Computed values

[HISS] Pd2BiTe [P-6m2], +1.2% uniaxial strain along [1-100]: calculated E_gap = 0.0 eV